{"formula": "ordered Ba₀.₅Sr₀.₅RuO₃", "sg": "No. 44", "xc": "r2SCAN", "DOS within ~0.2 eV of EF [states/eV per atom]": 0.250, "spin polarisation in the vicinity of the Fermi level [%]": -89.82, "maximum local spin moment [μ_B]": 1.413}
{"formula": "BiSbSe₃", "case": "nanosheet, under an in-plane biaxial strain of +1.2%", "xc": "PBE", "E_vac − E_CBM [eV]": 5.22}
{"formula": "cubic SrSnO₃", "xc": "GLLB-SC", "remark": "doubtful", "hole effective mass (harmonic mean over directions) [mₑ]": 1.332}
{"formula": "Cr₄OS₃Cl₄", "sg": "No. 25", "xc": "r2SCAN", "total magnetic moment per atom [μ_B/atom]": 1.00}
{"formula": "PbAl₂TiO₆", "sg": "No. 121", "case": "P = 10 GPa", "xc": "PBEsol", "computed energy band gap [eV]": 0.73}
{"formula": "NbAgSi2", "sg": "P4/nmm", "xc": "PBE", "remark": "doubtful: it includes the strain energy of another functional's geometry", "enthalpy of formation [eV/atom]": -0.21}
{"formula": "Ge₃Ga₂S₆", "sg": "No. 160", "xc": "rev-vdW-DF2", "volume [Å³ per atom]": 20.2}
{"formula": "SnMoS₂Se₂", "sg": "No. 156", "case": "(0001) biaxial strain, ε = -0.8%", "xc": "PBE+D3(BJ)", "remark": "doubtful: the k-mesh, or the interpolation on it, may be too coarse", "strain energy [meV per atom]": 1.731, "half-trace of the in-plane stress tensor (compression negative) [GPa]": -1.194}